[r²SCAN+rVV10] MnTaO4 [P-1]: maximum local moment m_max = 3.22 μB, net magnetization = 0.00 T, energetic preference for ferromagnetism over the lowest-lying alternative ordering = -24 meV per magnetic atom
[r²SCAN+U] FeNa4O5 [P-1]: maximum local moment m_max = 2.58 μB, energetic preference for ferromagnetism over the lowest-lying alternative ordering = -13.9 meV per magnetic atom
[r2SCAN] Cr2Ti [I4/mmm]: maximum local moment m_max = 2.30 μB, net magnetization = 0.00 T, abs(P(EF)) = 0.0 %, energetic preference for ferromagnetism over the lowest-lying alternative ordering = -107 meV per magnetic atom
[r²SCAN+U] TiKF4 [Cmcm]: maximum local moment m_max = 0.70 μB, net magnetization = 0.00 T, energetic preference for ferromagnetism over the lowest-lying alternative ordering = -18 meV per magnetic atom